Computed values

[PBEsol] FeIrPt6 (space group I4/mmm), (100) surface, 9.6 Å film: average nearest-neighbor distance = 2.650 angstrom, slab thickness d between the centres of the outermost atoms = 7.648 angstrom, shortest interatomic contact = 2.591 angstrom
[PBEsol] fct PtCo, Na incorporated on the Co sublattice, 1 out of 16: a-axis length = 2.667 angstrom, lattice parameter c = 3.692 angstrom, average nearest-neighbor distance at the 12-coordinate dopant site = 2.715 angstrom, volume change per atom = 1.348 %
[PBEsol] tetragonal perovskite TiPbO3, C incorporated on the O sublattice (1-fold site), 1 out of 18: computed HOMO-LUMO gap = 0.171 eV
[MS2] Sn2Ge5Se2Te5 (space group Cm, #8), S incorporated on the Se sublattice (next to 6 Ge), 1 out of 6: computed widest gap in the density of states around E_F = 0.405 eV, computed HOMO-LUMO gap = 0.405 eV
[r2SCAN-L] InAgS2 (space group R3m, #160): computed widest gap in the density of states around E_F = 0.809 eV, computed HOMO-LUMO gap = 0.809 eV; vs observed: InAgS2 (chalcopyrite, I-42d): band gap = 1.9 eV
[PBEsol] SnHfS2Te2 (space group Imma, #74): density of states N(E) averaged over approximately E_F ± 0.4 eV = 0.299 states/eV per atom
[HSE06] Al2Ru(010) surface (space group Fddd, #70), film thickness 12.0 Å (remark: doubtful): workfunction = 4.81 eV
[PBEsol+DMFT] NiZn3O4 (space group Cmmm, #65) (remark: not the ground state): computed VBM–CBM gap = 3.06 eV
[PBEsol] Ga2PdY2(010) surface (space group C2/m, #12), film thickness 4.3 Å: surface formation energy = 1.46 J/m²
[HSE06] Au4In4TeSe7 (space group Pm): mass per unit volume = 6.569 g/cm3, average nearest-neighbor distance = 2.489 angstrom, a-axis length = 8.047 angstrom, b lattice parameter = 8.396 angstrom, lattice parameter c = 8.141 angstrom, angle β between the conventional lattice vectors a and c = 117.6 deg
[PET-OMat-S (machine-learned potential)] Li2Na2K3RbTe4 (space group Fmm2, #42): bulk modulus K = 17 GPa
[HSE06] W2Mo3S2Se8, sheet: electron affinity = 3.70 eV
[PBEsol] Ag2SbS3 (space group Imm2), (010) surface, 11.8 Å film (remark: doubtful: the cell's symmetry or starting geometry may have kept it from a lower structure): density of states N(E) averaged over approximately E_F ± 0.2 eV = 0.258 states/eV per atom
[r2SCAN+SOC] Ir2Nb5Ta (space group P-4m2, #115), neutral Ir-on-Ta antisite, supercell size: 32 atoms, reference: pure elements (remark: doubtful: it includes the strain energy of another functional's geometry): defect formation enthalpy ΔH_f = 0.17 eV
[r2SCAN+SOC] ZrHf2C2N(10-10) surface (space group P-3m1, #164), film thickness 8.4 Å: density of states N(E) averaged over approximately E_F ± 0.2 eV = 0.519 states/eV per atom
[PBEsol] PtTa5 (space group C2/m, #12): bulk modulus K = 230 GPa